{"formula": "KMn6O12", "sg": "I4/m", "xc": "an independent-particle absorption spectrum (r²SCAN, shifted to HSE06's gap)", "remark": "by direct transitions alone, 0.07 eV above the indirect gap", "absorption onset (α = 1 μm⁻¹) [eV]": 1.51}